With r²SCAN+rVV10, we obtain for a gain peak (mostly the C-H stretch of CH3 bonded to N; the 2nd highest in wavenumber of 3 such) in the infrared difference spectrum (after less before, reacting groups only, field normal to the surface, 20 cm-1 line width) of the step SiMe3(NMe2) → SiMe3* + NMe2* on adsorbate-free MgO(100) (1.4 nm² supercell) (remark: such values missed their lab check in r2SCAN+rVV10; the product may have lower forms) a ν̃_harm of 2861 cm-1.
With r²SCAN, we obtain for interstitial F next to interstitial F in GaN (charge -1, Cs symmetry, further mode above the host's phonon bands: the 3rd highest of 3, largest on an N with 4 Ga as neighbours) a ν_harm of 762 cm-1.
With r²SCAN+rVV10, we obtain for the band of the bend of SnH bonded to three Si (2 modes per cell) at the reacting site before the step H* + H* → H2(g) (at neighbouring atoms of two dimers in one row (Si-H and Sn-H)) on H/Si(001)-(2×1) (2.4 nm² supercell) an intensity-weighted mean harmonic frequency of 455 cm-1 and a harmonic frequency ω of the deuterated analog (D for H) of 325 cm-1.
With PBEsol, we obtain for the band of the symmetric Ru-O stretch of O bonded to Mo and two Ru (one mode per cell) at the reacting site after the step MoO2Cl2 → MoO2Cl* + Cl* on O/Ru(0001) at θ = 1/4 ML, hcp hollow sites, (2×2) (1.0 nm² supercell) (remark: such values missed their lab check in r2SCAN+rVV10; the product may have lower forms) a ν̃_harm of 429 cm-1.
Calculations on O on P's site next to O on P's site in zinc-blende GaP (F-43m) (charge -2, C1 symmetry, local vibrational mode: the 3rd highest of 5, shared by the defect's O and O) with PBEsol at r²SCAN's lattice (remark: the cell may be too small) yield a harmonic frequency calculated in the 64-atom host supercell with one k-point of 445 cm-1.
With r²SCAN+rVV10, we obtain for the band of the O-H stretch of weakly hydrogen-bonded OH bonded to Si (the higher in wavenumber of 2 such; one mode per cell) at the reacting site after the step Mg-O-H* + HfCl4 → Mg-O-HfCl3* + HCl (earlier: MgCp2 binds at O-H and loses Cp as CpH, then H2O replaces the grafted group's Cp with OH, releasing CpH) on α-cristobalite SiO2(101) with 4.9 single silanols per nm² (1.6 nm² cell) (remark: such values missed their lab check in r2SCAN+rVV10; the product may have lower forms) a ν̃_harm of 3786 cm-1 and a harmonic frequency ω of the deuterated analog (D for H) of 2758 cm-1.
With HSE06 at r²SCAN's lattice, we obtain for interstitial H next to a Zr vacancy in zircon-type ZrSiO4 (charge -1, C1 symmetry, local vibrational mode: the 2nd highest of 3, mainly a stretch of Si-O, in a phonon gap) (remark: its lab check passed, but had no case like this) a ν_harm of 772 cm-1.
With r²SCAN, we obtain for interstitial C next to an Al atom occupying a Si lattice site in 4H-SiC (P6_3mc) (4H polytype, charge +3, Cs symmetry, local vibrational mode: the 7th highest of 7 found about its light atoms, shared by the defect's Al and C, in a phonon gap) (remark: its lab check passed, but had no case like this; further local modes may be missing) a ν_harm of 653 cm-1 and a harmonic wavenumber for ¹²C → ¹³C isotopic substitution at a site 2.12 Å from the Al atom of the defect of 644 cm-1.
Calculations on the band of the C-C stretch of CH bonded to two C and Cu (mixed with the C-C stretch of CH bonded to two C; the lower in wavenumber of 2 such; one mode per cell) at the reacting site after the step RuCp2 → Ru(C5H5)* + C5H5* on bare Cu(111) (0.9 nm² cell) with r²SCAN+rVV10 (remark: such values missed their lab check in r2SCAN+rVV10; the product may have lower forms) yield a ν̃_harm of 1090 cm-1 and a harmonic frequency ω of the deuterated analog (D for H) of 1034 cm-1.
Calculations on the band of the skeletal bend at C bonded to three C and Ru (the lower in wavenumber of 2 such; one mode per cell) at the reacting site after the step O-H* + Ru(EtCp)2 → O-Ru(EtCp)* + EtCpH on hydroxylated α-Al2O3(0001) slab bearing 15.3 bridging OH per square nanometer of surface (1.4 nm² supercell) with r²SCAN+rVV10 (remark: such values missed their lab check in r2SCAN+rVV10; the product may have lower forms) yield a ν̃_harm of 591 cm-1.
Calculations on the band of the Ge-O stretch of O bonded to Ge and Mo (one mode per cell) at the reacting site after the step MoO2Cl* → MoO2* + Cl* (earlier: MoO2Cl2 dissociates at its bond to Cl) on p(2×2) asymmetric-dimer phase of bare Ge(100) (1.3 nm² supercell) with rev-vdW-DF2 (remark: the product may have lower forms) yield a ν̃_harm of 450 cm-1.
Calculations on the band of the C-H stretch of CH3 bonded to Si (2 modes per cell) at the reacting site after the step SiMe3Cl → SiMe3* + Cl* on adsorbate-free TiN(100) (1.2 nm² supercell) with r²SCAN+rVV10 (remark: such values missed their lab check in r2SCAN+rVV10; the product may have lower forms) yield an intensity-weighted mean harmonic frequency of 3041 cm-1, an anharmonic wavenumber estimated from a Morse potential of 2912 cm-1 and a harmonic frequency ω of the deuterated analog (D for H) of 2238 cm-1.
Calculations on the band of the bend of OH bonded to Ga and Hf (the lower in wavenumber of 2 such; one mode per cell) at the reacting site after the step O-H* + HfCl4 → O-HfCl3* + HCl on amorphous InGaZnO4 surface model (OH coverage = 6.9 nm⁻²) (1.2 nm² supercell) with rev-vdW-DF2 (remark: such values missed their lab check in r2SCAN+rVV10; one small patch, and a learned potential made the glass; the product may have lower forms) yield a ν̃_harm of 538 cm-1.
Calculations on the band of the wag of NH2 bonded to Hf and Si (the 3rd highest in wavenumber of 3 such; one mode per cell) at the reacting site after the step N-H* + HfCl4 → N-HfCl3* + HCl on (0001) surface of β-Si3N4 bearing 6.0 NH2 and 6.0 NH per square nanometer (1.5 nm² supercell) with rev-vdW-DF2 (remark: such values missed their lab check in r2SCAN+rVV10; the product may have lower forms; less sure, as it couples to atoms that were held) yield a ν̃_harm of 723 cm-1.
Calculations on an O atom occupying a S lattice site next to a Cl atom occupying a S lattice site in 2H-MoS2 (2H polytype, at the measured lattice, charge +1, C3v symmetry, local vibrational mode: the 3rd highest of 3, mostly of atoms other than the defect's O, in a phonon gap) with PBEsol (remark: its lab check passed, but had no case like this) yield a ν_harm of 242 cm-1.
Calculations on the band of the scissor of CH2 bonded to C and three Mo (one mode per cell) at the reacting site before the step Et* + H* → C2H6 (earlier: C2H6 dissociates at a bond to H) on bare Mo(110) (1.1 nm² cell) with rev-vdW-DF2 (remark: such values missed their lab check in r2SCAN+rVV10) yield a ν̃_harm of 1280 cm-1.
Calculations on a N atom occupying an O lattice site next to an Al atom occupying an Y lattice site in cubic Y2O3 (Ia-3) (charge +2, C1 symmetry, local vibrational mode: the 3rd highest of 5, shared by the defect's Al and N) with PBEsol at r²SCAN's lattice (remark: its lab check passed, but had no case like this) yield a ν_harm of 660 cm-1.
With RPBE at r²SCAN's lattice, we obtain for Al on Zn's site next to Na on Zn's site in zinc-blende ZnS (F-43m) (charge 0, Cs symmetry, local vibrational mode: the 3rd highest of 5 found about its light atoms) (remark: the defect has a further local mode, which wasn't calculated) a harmonic frequency calculated in the 64-atom host supercell with one k-point of 424 cm-1.
With rev-vdW-DF2, we obtain for the band of the umbrella of CH3 bonded to Si (2 modes per cell) at the reacting site after the step SiMe2(NMe2)2 → SiMe2(NMe2)* + NMe2* on bare monoclinic HfO2(-111) (1.3 nm² cell) (remark: such values missed their lab check in r2SCAN+rVV10; the product may have lower forms) an intensity-weighted mean harmonic frequency of 1245 cm-1.
With HSE06 at r²SCAN's lattice, we obtain for a Sr atom occupying a Hf lattice site next to a Si atom occupying a Hf lattice site in ordered Hf0.5Zr0.5O2 (Pc) (polar orthorhombic phase, Hf and Zr in alternate (001) planes, charge -2, C1 symmetry, local vibrational mode: the 3rd highest of 3, mainly a stretch of O-Si) (remark: its lab check passed, but had no case like this; may lie within the host's longitudinal optical band) a ν_harm of 831 cm-1.
Calculations on an O vacancy next to a Si atom occupying a Zr lattice site in monoclinic ZrO2 (charge +2, at a 4-fold site of O and a 3-fold site of O, C1 symmetry, local vibrational mode: the 2nd highest of 2) with r²SCAN (remark: its lab check passed, but had no case like this; may lie within the host's longitudinal optical band) yield a ν_harm of 832 cm-1, an ω_harm (defect ²⁸Si → ³⁰Si) of 824 cm-1 and a harmonic vibrational frequency with ¹⁸O substituted for ¹⁶O at an O site 1.67 Å from the defect Si atom of 817 cm-1.
With r²SCAN, we obtain for a P atom occupying an O lattice site in ZnO (charge 0, Cs symmetry, local vibrational mode: the highest of 3, in a phonon gap) (remark: its lab check passed, but had no case like this; may depend on the cell's size and k-points) a ν_harm of 346 cm-1.
With PBEsol at r²SCAN's lattice, we obtain for a Ga vacancy next to a N atom occupying an As lattice site in GaAs (charge -3, C3v symmetry, local vibrational mode: the highest of 2, 2-fold degenerate) a harmonic frequency calculated in the 64-atom host supercell with one k-point of 594 cm-1.
With PBEsol at r²SCAN's lattice, we obtain for a C atom occupying a La lattice site in A-La2O3 (charge +1, at a 4-fold site of O, 4-fold site of O and a 4-fold site of O, C1 symmetry, local vibrational mode: the 2nd highest of 6) (remark: its lab check passed, but had no case like this; the structure may be metastable in r2SCAN) a ν_harm of 1305 cm-1.
With PBEsol, we obtain for the band of the P-Si stretch of Si bonded to three C and P (one mode per cell) at the reacting site after the step SiMe3(NMe2) → SiMe3* + NMe2* on adsorbate-free InP(110) (1.5 nm² supercell) (remark: the product may have lower forms) a ν̃_harm of 419 cm-1.
Calculations on the band of the C-C stretch of CH bonded to two C (the 2nd highest in wavenumber of 4 such; one mode per cell) at the reacting site after the step aniline → NHPh* + H* (aniline dissociates at a bond to H) on adsorbate-free Co(0001) (0.8 nm² supercell) with rev-vdW-DF2 (remark: such values missed their lab check in r2SCAN+rVV10; the product may have lower forms) yield a ν̃_harm of 1331 cm-1.
Calculations on interstitial C in diamond (C) (charge -1, D2 but nearly D2d symmetry, local vibrational mode: the 2nd highest of 2) with HSE06 at r²SCAN's lattice yield a ν_harm of 1603 cm-1.
Calculations on the band of the skeletal bend at CH bonded to two C and Ru (mixed with the antisymmetric Ru-C stretch of CH bonded to two C and Ru; the lower in wavenumber of 2 such; 2 modes per cell) at the reacting site after the step RuCp2 → Ru(C5H5)* + C5H5* on adsorbate-free Rh(111) (1.0 nm² supercell) with PBEsol (remark: such values missed their lab check in r2SCAN+rVV10; the product may have lower forms) yield an intensity-weighted mean harmonic frequency of 559 cm-1.
Calculations on a Ti atom occupying a Ga lattice site next to a N atom occupying an O lattice site in monoclinic Ga2O3 (charge 0, at a 3-fold site of O and a 6-fold site of Ga, Cs symmetry, local vibrational mode: the only one, mainly a stretch of Ti-N) with HSE06 at r²SCAN's lattice (remark: its lab check passed, but had no case like this) yield a ν_harm of 935 cm-1.
Calculations on the band of the antisymmetric C-H stretch of CH3 bonded to Pt (6 modes per cell) at the reacting site after the step Pt(MeCp)Me3 → C9H15Pt* + H* (Pt(MeCp)Me3 dissociates at a C-H bond of the ring's methyl) on adsorbate-free Ir(111) (1.0 nm² supercell) with r²SCAN+rVV10 (remark: such values missed their lab check in r2SCAN+rVV10; the product may have lower forms) yield an intensity-weighted mean harmonic frequency of 3124 cm-1, an anharmonic wavenumber estimated from a Morse potential of 2994 cm-1 and a harmonic frequency ω of the deuterated analog (D for H) of 2317 cm-1.
Calculations on a Zn vacancy next to an Al atom occupying a Zn lattice site in ZnTe (charge -1, Cs symmetry, local vibrational mode: the 2nd highest of 3) with r²SCAN yield a ν_harm of 291 cm-1 and a harmonic frequency calculated in the 64-atom host supercell with one k-point of 293 cm-1.
Calculations on the band of the bend of OH bonded to Al and Hf (the lower in wavenumber of 2 such; one mode per cell) at the reacting site after the step O-H* + Hf(NMe2)4 → O-Hf(NMe2)3* + HNMe2 on AlN(10-10), with one OH on each top Al and one H on each top N (0.9 nm² cell) with rev-vdW-DF2 (remark: the product may have lower forms; less sure, as it couples to atoms that were held) yield a ν̃_harm of 598 cm-1.